PET-OMAD-S (machine-learned potential) run on ZnZrBi (P4/nmm) finished: highest Gamma-point phonon wavenumber of the calculated cell = 218.2 cm⁻¹
LAK run on Ta2Pd3Ag (P4mm) finished: V/N = 17.0 Å^3/atom